DFT results

compound	case	theory	remark	binding energy (positive if bound) relative to 2 separate atoms of interstitial H 4.9 Å into the amorphous Al2O3 (Fermi level at the VBM of bixbyite In2O3) [eV]
complex of one oxygen vacancy and 2 additional hydrogen atoms near the boundary between an amorphous Al2O3 film and bixbyite-phase In2O3(001)	5.2 Å from interface 1 on the amorphous Al2O3 side	HSE06	one site in one model; a nearby site is lower; a lower state of another sort isn't counted; a lower structure may be missing; the passivant doesn't stay bonded at the defect; includes a wider rearrangement of the stack; not checked against measurements	0.86